LaFe9Ge4 in I4/mcm was studied in r²SCAN, where its Bader partial charge averaged over La sites equals 1.54 e, its Bader partial charge averaged over Fe sites equals 0.10 e and its Bader partial charge averaged over Ge sites equals -0.60 e.